Calculated properties

Formula, Symmetry, System, Functional, Remark, Result
orthorhombic UO2Br, Cmcm, "isolated sheet, 1-layer-thick film", LDA+U+SOC, "doubtful: differences from other cells or methods may come from unequal k-meshes, smearings or other settings", maximum atom-resolved spin moment 0.455 Bohr magnetons; maximum absolute site-resolved orbital moment m_orb 1.285 Bohr magnetons
orthorhombic EuAgCuGe2, F222, -, PBEsol+U+SOC, -, magnetic moment 1.39 μB/atom
orthorhombic Zr2Zn3In3, Pmmm, "hafnium incorporated on the zirconium sublattice (Hf_Zr), site fraction 1/8", r²SCAN+SOC, doubtful: it includes the strain energy of another functional's geometry, substitution energy 0.54 eV
B2 IrAl, -, -, HSE06, doubtful, average DOS within approximately ±0.4 eV of the Fermi level 0.172 states/eV per atom